[PET-OMAD-S (machine-learned potential)] HfV3Pt4 (I4mm): ΔHf = -0.50 eV/atom
[PET-MAD-S 1.6 (machine-learned potential)] Cs4Au2PBi (No. 38): ΔHf = -0.57 eV/atom
[HSE06] ZnNi2Ga (P4/mmm): ΔHf = -0.36 eV/atom
[PBEsol] Cu3Ir4Si2 (No. 164): ΔHf = -0.28 eV/atom
[optB88-vdW] Mn2FePt9 (No. 164) (remark: doubtful: it includes the strain energy of another functional's geometry): ΔHf = -0.27 eV/atom
[MS-B86bl] PbSb2Te4 (No. 166) (remark: doubtful: it includes the strain energy of another functional's geometry): ΔHf = -0.19 eV/atom
[rev-vdW-DF2] InGeAsS (No. 156): ΔHf = -0.29 eV/atom
[LDA] HfZrCO (No. 123): ΔHf = -1.94 eV/atom
[PBEsol+D3] Mg3In2Se6 (No. 146): ΔHf = -0.91 eV/atom
[AM05] YZrZn4 (F-43m): ΔHf = -0.29 eV/atom
[PBEsol] TiRu2PtAl2 (No. 65): ΔHf = -0.87 eV/atom
[r2SCAN] Ga4AlPSb4 (R3m): ΔHf = -0.24 eV/atom
[PET-OMat-S (machine-learned potential)] Pt5NiSi3 (Amm2): ΔHf = -0.64 eV/atom
[MACE-MPA-0 (machine-learned potential)] Mg2CdZn2O5 (No. 160): ΔHf = -1.92 eV/atom
[LAK] ordered In0.8Al0.2Sb (No. 160) (remark: doubtful: it includes the strain energy of another functional's geometry): ΔHf = -0.28 eV/atom
[vdW-DF3-opt1] Mg2CdPd3Zn2 (No. 71): ΔHf = -0.53 eV/atom
[PBEsol+D3(BJ)] InGa3P2As2 (No. 6) (remark: doubtful: it includes the strain energy of another functional's geometry): ΔHf = -0.23 eV/atom
[r²SCAN+D3(BJ)-ATM] Zn2ScGa3O8 (R-3m): ΔHf = -2.31 eV/atom
[rMS-RPBEl] Ba4SSe3 (Pmmm): ΔHf = -2.12 eV/atom
[HSE06] HgSnGaF6 (No. 143) (remark: doubtful: it includes the strain energy of another functional's geometry): ΔHf = -2.07 eV/atom
[PET-OMat-S (machine-learned potential)] ZnInGaSnN4 (No. 6): ΔHf = -0.07 eV/atom
[PBEsol] La2MoWN6 (No. 6): ΔHf = -1.07 eV/atom
[HSE06] Na3VS2Se2 (Fmm2): ΔHf = -1.08 eV/atom
[rev-vdW-DF2] Sc3Pt2 (No. 164): ΔHf = -1.06 eV/atom